- Sb_Si at the coincidence interface of Pnma NiSi(010) and WC-type TaN(0001) terminated by Ta, one solute per 1.42 nm² of interface, lattice-matched at 5:19 surface cells with a 7.4° twist, mismatch strain of 3.5% and -3% taken up by TaN: RPBE (remark: not checked against measurements; an idealized interface, with no sites tried inside the TaN) energy of the solute at its most stable segregation site minus that on a substitutional site in bulk NiSi -0.44 eV